DFT-PBEsol run on Na2HgO2 [I4/mmm, no. 139], ε_biax = -4.5% in the (001) plane, all other strains zero (remark: doubtful) finished: shortest distance from Hg to its first shell of neighbours = 1.970 Å, longest distance from Hg to its first shell of neighbours = 1.970 Å